First-principles data

compound & system & theory & remark & principal ¹⁷⁷Hf hyperfine value (smallest in size) [MHz] & principal ¹⁷⁷Hf hyperfine value (middle in size) [MHz] & principal ¹⁷⁷Hf hyperfine value (largest in size) [MHz] \\
\hline
monoclinic HfO$_{2}$ & silicon–oxygen defect pair (Si$_{\mathrm{Hf}}$–O$_{\mathrm{i}}$), charge -1, spin 1/2, about C1 symmetry, nucleus: Hf with 7 O at 2.06 to 2.20 Å, 2.14 Å from the atom with the most spin & DFT-HSE06 & this charge is never the stable one; the isotropic part lacks core polarization & -7.33 & -8.97 & -10.0 \\